Formula, Space group, Case, Functional, Remark, Result
WMo, Cmm2, "+3% biaxial strain in the (001) plane, other dimensions held", WC, -, electronic DOS in a window of about ±0.2 eV centered on the Fermi energy 0.590 states/eV per atom; energy difference ΔE with respect to the unstrained lattice 57.17 meV/atom; average in-plane stress (tensile positive) 18.03 GPa
W2Si3C5, No. 44, -, DFT (LDA), -, electronic DOS in a window of about ±0.2 eV centered on the Fermi energy 0.396 states/eV per atom
SnBiS, No. 12, 1.5 GPa, DFT-r2SCAN, -, electronic DOS in a window of about ±0.2 eV centered on the Fermi energy 0.210 states/eV per atom
Rh2CoPb, No. 139, strained +4.5% in shear between [001] and [100], DFT-PBEsol, -, electronic DOS in a window of about ±0.2 eV centered on the Fermi energy 1.109 states/eV per atom; average Fermi velocity 2.485 10⁵ m/s; electron spin polarization in an energy window around EF -54.79 %; maximum local spin moment 1.758 Bohr magnetons; energy difference ΔE with respect to the unstrained lattice 8.350 meV/atom; shearing stress (τ) 3.967 GPa
AgCu7, R-3m, -, DFT-PBEsol, -, electronic DOS in a window of about ±0.2 eV centered on the Fermi energy 0.293 states/eV per atom
Ca4CdSn2, No. 166, -, DFT-PBEsol, -, electronic DOS in a window of about ±0.2 eV centered on the Fermi energy 0.212 states/eV per atom
La2GaAl2Ge, No. 187, -, LAK, -, electronic DOS in a window of about ±0.2 eV centered on the Fermi energy 0.380 states/eV per atom
MoPtGa, No. 65, +2% axial strain along [100] at fixed cross-section, DFT-HSE06, doubtful: it relaxed to a cell whose proportions differ from the given one's by over 8%, electronic DOS in a window of about ±0.2 eV centered on the Fermi energy 0.284 states/eV per atom; energy difference ΔE with respect to the unstrained lattice 4.213 meV/atom; applied uniaxial stress (σ > 0 for tension) 4.267 GPa
TaB, No. 63, +1% (001) biaxial strain, DFT (LDA), -, electronic DOS in a window of about ±0.2 eV centered on the Fermi energy 0.218 states/eV per atom; average Fermi velocity 6.547 10⁵ m/s
Sc4In3Te, Cmmm, -, DFT-r2SCAN, -, electronic DOS in a window of about ±0.2 eV centered on the Fermi energy 0.679 states/eV per atom
TaAu3, No. 225, -, DFT-HSE06, -, electronic DOS in a window of about ±0.2 eV centered on the Fermi energy 0.329 states/eV per atom; average Fermi velocity 7.057 10⁵ m/s
WRu5Al4, No. 123, -, DFT-PBEsol, -, electronic DOS in a window of about ±0.2 eV centered on the Fermi energy 0.728 states/eV per atom; arithmetic mean of the Voigt and Reuss shear moduli 111.8 GPa; Young's modulus E in the Hill approximation 289.4 GPa; C11 338.9 GPa; C12 167.7 GPa; C13 186.7 GPa
Ti4Mn3Pd, No. 123, under uniaxial strain of +1.6% in the [110] direction, TASK, doubtful, electronic DOS in a window of about ±0.2 eV centered on the Fermi energy 0.822 states/eV per atom; electron spin polarization in an energy window around EF -45.76 %; maximum local spin moment 3.535 Bohr magnetons
Hf2SiPTe2, No. 115, -, rVV10, -, electronic DOS in a window of about ±0.2 eV centered on the Fermi energy 0.224 states/eV per atom
Ca2NiN2, No. 12, -, DFT-PBEsol, -, electronic DOS in a window of about ±0.2 eV centered on the Fermi energy 0.402 states/eV per atom
GeSe2, No. 164, -, vdW-DF3-opt1, -, electronic DOS in a window of about ±0.2 eV centered on the Fermi energy 0.393 states/eV per atom; average Fermi velocity 3.248 10⁵ m/s; relative total energy (P41212 phase taken as zero) 31.05 meV/atom